compound  symmetry  system  experimental value  method  remark  result
trigonal TaMoC2  P-3m1, No. 164  -  -  DFT (LDA)  -  E_f -0.1 eV per atom
tetragonal Fe9Pt2Pd  P4/mmm, No. 123  -  -  PET-OMat-S (machine-learned potential)  -  E_f 0.0 eV per atom
hexagonal ordered W0.5Mo0.5Ru3  P-6m2, No. 187  -  -  MACE-MPA-0 (machine-learned potential)  -  wavenumber of the lowest-lying optical phonon at the Brillouin zone centre (negative if imaginary) 99.12 cm-1
hexagonal ordered Mo0.5W0.5Te2  P-6m2, No. 187  -  -  TPSS  doubtful: it includes the strain energy of another functional's geometry  E_f -0.2 eV per atom
InGaAl2N4  Pm  +1.5% biaxial strain in the (010) plane  -  DFT-PBEsol  -  theoretical direct gap E_g,dir 1.407 eV
trigonal SnGe2S3  P-3m1, No. 164  -  -  PET-MAD-S 1.6 (machine-learned potential)  -  mean atomic volume 21 A^3/atom
monoclinic ordered Sn0.25Ge0.75S  Pm, No. 6  -  -  DFT-PBE  doubtful: it includes the strain energy of another functional's geometry  E_f -0.3 eV per atom
CoPdGe2  Pmn21  +3% uniaxial strain along [100]  -  DFT-PBEsol  -  mean atomic volume 14 A^3/atom
orthorhombic ZrPtSi2  Pmn21, No. 31  biaxially strained by +1.2% in the (001) plane  -  DFT-PBEsol  -  mean atomic volume 16 A^3/atom
tetragonal ordered Hf0.75Zr0.25O2  I-42m, No. 121  -  -  DFT-PBEsol  -  unit-cell parameter a 5.052 Å; lattice constant c 10.29 Å; calculated density 9.541 g/cm3; average distance from each atom to its closest neighbor 2.070 Å
orthorhombic ordered Ba0.5Sr0.5ZrO3  Cmmm, No. 65  -  -  DFT-HSE06  -  theoretical VBM–CBM gap 4.6 eV
cubic Ti3Hg  Pm-3n, No. 223  lattice parameters set to Ti3Ir values  -  DFT-PBEsol  -  mean density of states in a window of roughly ±0.2 eV centred on E_F 0.745 states/eV per atom
monoclinic OsRu3P8  C2/m, No. 12  -  -  HSEsol  -  theoretical direct gap E_g,dir 1.851 eV
monoclinic ZrTaSi2  P21/m, No. 11  -  -  DFT-PBEsol  -  mean density of states in a window of roughly ±0.2 eV centred on E_F 0.459 states/eV per atom
6H-SiC  -  biaxially strained by -1.2% in the (11-20) plane  -  GFN1-xTB (tight binding)  -  strain energy 4.636 meV atom⁻¹; avg. in-plane stress (+ = tension) -5.566 GPa
trigonal Mg4CdZnO6  P-3m1, No. 164  -  -  DFT-PBEsol  -  E_f -2.3 eV per atom
MgHgSe2  P-4m2  on the lattice of CdHgSe2  -  DFT (LDA)  -  bulk modulus K 48 GPa
FeSi-type PtAl  -  -  -  DFT-r2SCAN  -  Hill-averaged Poisson ratio 0.320; longitudinal sound speed in the polycrystalline material 5.002 km s⁻¹; transverse sound velocity v_t of the polycrystalline aggregate 2.572 km s⁻¹; Debye temperature from elastic constants 351.7 K
monoclinic Ta3VO10  Pm, No. 6  -  -  DFT-PBE  -  calculated density 6.549 g/cm3; average distance from each atom to its closest neighbor 1.887 Å; unit-cell parameter a 6.752 Å; b-axis lattice constant 3.800 Å; lattice constant c 7.689 Å; cell angle beta (conventional cell) 104.4 deg
orthorhombic Hf2TiNbN4  Pmn21, No. 31  biaxially strained by -1% in the (001) plane  -  rSCAN  -  mean atomic volume 11 A^3/atom
orthorhombic K5PS4Cl2  Amm2, No. 38  lattice parameters set to Ag5PS4Cl2 values  -  DFT-r2SCAN  -  CBM effective mass 0.91 m_e
CsRb3Se6  Cm  -4.5% biaxial strain in the (001) plane  -  DFT-PBEsol  -  CBM effective mass 0.46 m_e
anatase TiO2  I41/amd  on the lattice of IrO2  unstrained TiO2 (anatase, I41/amd): smallest direct gap = 3.5 eV  DFT-PBEsol  -  theoretical direct gap E_g,dir 2.289 eV
tetragonal TiNbSi2  P4/mmm, No. 123  -  -  DFT-r2SCAN  -  mean atomic volume 17 A^3/atom